Computed values

| Formula | Space group | Case | Theory | Result |
|---|---|---|---|---|
| Pb2HgSe2Cl2 | C2/m | on the lattice of Pb2HgS2Cl2 | r²SCAN | average distance from each atom to its closest neighbor 2.749 Å; average distance from the Se site to its first coordination shell 2.421 Å |
| monoclinic MoTe2 | - | under +2.25% shear between [001] and [010] | r2SCAN+D3(BJ) | average distance from each atom to its closest neighbor 2.730 Å; distance from tellurium to the closest atom in its first coordination shell 2.693 Å; maximum first-shell bond length around tellurium 2.822 Å |
| FeNb2S6 | #8 | uniaxially strained by +1.6% along [010], zero transverse strain | HSE06+D3 | average distance from each atom to its closest neighbor 2.331 Å; distance from iron to the closest atom in its first coordination shell 2.299 Å; maximum first-shell bond length around iron 2.313 Å |
| Ir4SiGe | Pmn21 | +5.4% shear strain between [100] and [001] | r²SCAN | average distance from each atom to its closest neighbor 2.445 Å; distance from silicon to the closest atom in its first coordination shell 2.403 Å; maximum first-shell bond length around silicon 2.559 Å |
| NiAu3In | #107 | +2% equibiaxial strain in (100), other strain components zero | r²SCAN | average distance from each atom to its closest neighbor 2.785 Å; distance from gold to the closest atom in its first coordination shell 2.661 Å; maximum first-shell bond length around gold 3.337 Å |
| HfSnO4 | #31 | uniaxially strained by +3% along [001], zero transverse strain | r²SCAN | average distance from each atom to its closest neighbor 2.086 Å; distance from oxygen to the closest atom in its first coordination shell 2.084 Å; maximum first-shell bond length around oxygen 2.116 Å |
| BaZrPbO5 | #15 | +1% equibiaxial strain in (100), other strain components zero | HSE06 | average distance from each atom to its closest neighbor 2.132 Å; distance from lead to the closest atom in its first coordination shell 2.046 Å; maximum first-shell bond length around lead 2.055 Å |
| HfTiCSi | #6 | +3% equibiaxial strain in (100), other strain components zero | r²SCAN | average distance from each atom to its closest neighbor 2.260 Å; distance from titanium to the closest atom in its first coordination shell 2.183 Å; maximum first-shell bond length around titanium 2.424 Å |
| Ag2CdSiS3Te | #8 | +2.4% equibiaxial strain in (001), other strain components zero | HSE06 | average distance from each atom to its closest neighbor 2.369 Å; distance from tellurium to the closest atom in its first coordination shell 2.540 Å; maximum first-shell bond length around tellurium 2.844 Å |
| Sr2IrRhZn4 | #38 | in the Ca2IrRhZn4 lattice | r²SCAN | average distance from each atom to its closest neighbor 2.624 Å; average distance from the Sr site to its first coordination shell 3.274 Å |
| HfZrSn2S8 | #10 | under +2.25% shear between [100] and [010] | HSE06+D3 | average distance from each atom to its closest neighbor 2.527 Å; distance from sulfur to the closest atom in its first coordination shell 2.521 Å; maximum first-shell bond length around sulfur 2.607 Å |
| Pt2PdSe6 | #162 | under +1.5% shear between [11-20] and [1-100] | r2SCAN+D3(BJ) | average distance from each atom to its closest neighbor 2.509 Å; distance from platinum to the closest atom in its first coordination shell 2.506 Å; maximum first-shell bond length around platinum 2.516 Å |